r²SCAN+rVV10 run on dried amorphous SiO2, with strained, exposed Si and 1.4 free OH per nm², C atom (bonded to 3 H and C; 2.2 Å above the adsorbate-free surface's top heavy atom) of intact adsorbed iPrOH, coverage 0.69 per nm² (remark: one small patch, and a learned potential made the glass; the surface is metastable, as it has a lower form; at best metastable, as a reacted form is lower) finished: C–H bond length = 1.09 Å, C–C bond length = 1.51 Å
harmonic transition-state theory on RPBE//rev-vdW-DF2 run on *Al(N(CH3)2)3 + *CoCl2 → *Al(N(CH3)2)3Cl + *CoCl step over the Al–Co-terminated CoAl (110) facet (remark: the barrier may be far too high, as the path may not begin at the reactant's lowest pose) finished: log₁₀(k1/s⁻¹), forward step, per site with θ = 1 for each adsorbed reactant, T = 200 °C = -3.9, log₁₀(k1/s⁻¹), forward step, per site with θ = 1 for each adsorbed reactant, T = 300 °C = -1.1, log₁₀(k1/s⁻¹), forward step, per site with θ = 1 for each adsorbed reactant, T = 400 °C = 0.9